{"formula": "tetragonal dititanium nitride", "sg": "P4₂/mnm", "case": "diffusion of interstitial He", "xc": "r²SCAN", "remark": "not checked against measurements; in at least one functional the barrier is too small to resolve", "3D migration energy barrier E_m without zero-point correction [eV]": 0.51, "ZPE-corrected migration barrier for 3D diffusion [eV]": 0.55}
{"formula": "cubic zirconium mononitride", "sg": "Fm-3m", "case": "diffusion of interstitial O", "xc": "PBEsol on rescaled r2SCAN geometries", "remark": "not checked against measurements", "3D migration energy barrier E_m without zero-point correction [eV]": 2.43, "3D diffusion barrier with r2SCAN zero-point correction [eV]": 2.39}
{"formula": "orthorhombic titanium monosilicide", "sg": "Pnma", "case": "diffusion of interstitial Br, at the energy minimum Br displaces one Si atom and sits on its lattice site", "xc": "RPBE on rescaled r2SCAN geometries", "remark": "not checked against measurements; the lowest interstitial has a host atom off its site, which may take a high barrier to reach; in the undisturbed crystal it would dissolve less, bind to vacancies more strongly and perhaps move faster; the small cell strains the interstitial, raising its energy; the small cell strains the saddle, raising its energy; reaching this path from the most stable site may cost more", "3D migration energy barrier E_m without zero-point correction [eV]": 1.63, "3D diffusion barrier with r2SCAN zero-point correction [eV]": 1.62}
{"formula": "tetragonal molybdenum disilicide", "sg": "I4/mmm", "case": "diffusion of interstitial H", "xc": "RPBE on rescaled r2SCAN geometries", "remark": "not checked against measurements", "3D migration energy barrier E_m without zero-point correction [eV]": 0.76, "3D diffusion barrier with r2SCAN zero-point correction [eV]": 0.72}
{"formula": "TaB2", "sg": "P6/mmm", "case": "Cl migration by the interstitial mechanism", "xc": "RPBE on rescaled r2SCAN geometries", "remark": "not checked against measurements; the real crystal is probably full of vacancies, unlike this ideal one; the small cell strains the interstitial, raising its energy; the small cell strains the saddle, raising its energy", "3D migration energy barrier E_m without zero-point correction [eV]": 1.00, "3D diffusion barrier with r2SCAN zero-point correction [eV]": 0.98}